Simulation summary

Formula & Symmetry & Functional & Remark & E$_{f}$ [eV/atom] & lab value \\
\hline
PdPt$_{2}$S$_{3}$ & Cmc2$_{1}$ & PET-MAD-S 1.6 (machine-learned potential) & - & -0.28 & - \\
PbSi3C2Ge2 & P3m1 & SCAN & doubtful: it includes the strain energy of another functional's geometry & 0.18 & - \\
Mg$_{4}$Nd$_{6}$Co$_{12}$Pd & Im$\bar{3}$m & PBE & - & 0.01 & - \\
MgCuW$_{2}$O$_{8}$ & P2 & PBEsol & - & -2.07 & - \\
HfNb$_{7}$N$_{8}$ & Cmmm & WC & - & -1.47 & - \\
ZnSe & P4/nmm & PBE+D3(BJ) & - & -0.49 & ZnSe (F-43m): formation enthalpy -163.2 kJ/mol (298 K) \\
CdNiV$_{2}$O$_{6}$ & P1 & PBE+U & - & -2.00 & - \\
zincblende AlN & - & PBE & - & -1.37 & AlN (P63mc): formation enthalpy -76.1 kcal/mol (298 K, dissociation pressure) \\
NiGeSTe & R3m & PBE & doubtful: it includes the strain energy of another functional's geometry & -0.03 & - \\
La$_{2}$CH$_{2}$ & I$\bar{4}$m2 & PBEsol & - & -0.08 & - \\
PbHgS2 & R3m & r2SCAN & doubtful: it includes the strain energy of another functional's geometry & -0.31 & - \\
Nb2O5 & P2/m & LDA & doubtful: it includes the strain energy of another functional's geometry & -3.02 & formation enthalpy -454 kcal/mol (high-temperature form, 298 K) \\